HSE06 on r²SCAN geometries predicts that one impact of a neutral 25 eV Ar atom on α-cristobalite SiO$_{2}$(101) with 2.4 OSiMe3 and 2.4 OH per nm² (incident along the normal, aimed at a point 0.1 Å from the highest Si atom, on a line that passes 0.87 Å from H 2.2 Å above the top and 1.28 Å from C 1.2 Å above the top, slab at 0 K, at the moment of the greatest force on the projectile) (remark: not checked against measurements; one trajectory, not a mean) has a potential energy (relative to the slab at rest and the projectile far away) of 13.35 eV.
PBEsol on r²SCAN geometries predicts that one impact of a neutral 75 eV Ar atom on Cl-passivated 2×1 Si(100) surface with each dimer atom capped by a single Cl (incident along the normal, aimed at a point 0.1 Å from the middle of the widest gap between the top atoms, on a line that passes 1.90 Å from Si 1.2 Å below the top and 0.15 Å from Si 2.5 Å below the top, slab at 0 K, at the moment of the greatest force on the projectile) (remark: not checked against measurements; one trajectory, not a mean) has a potential energy (relative to the slab at rest and the projectile far away) of 33.65 eV.
RPBE on r²SCAN geometries gives one impact of a neutral 15 eV Ar atom on clean TiN(100) (incident along the normal, aimed at a point 0.1 Å from the highest Ti atom, on a line that passes 0.10 Å from Ti 0.2 Å below the top and 0.10 Å from N 2.2 Å below the top, slab at 0 K, at the moment of the greatest force on the projectile) (remark: not checked against measurements; one trajectory, not a mean) a potential energy (relative to the slab at rest and the projectile far away) of 10.43 eV.
PBEsol on r²SCAN geometries gives one impact of a neutral 25 eV Ar atom on bare (-111)-oriented monoclinic HfO$_{2}$ surface (incident at 30° from the normal, on a line that passes 1.97 Å from O 1.0 Å below the top and 0.48 Å from Hf 1.5 Å below the top, slab at 0 K, at the moment of the greatest force on the projectile) (remark: not checked against measurements; one trajectory, not a mean) a potential energy (relative to the slab at rest and the projectile far away) of 16.78 eV.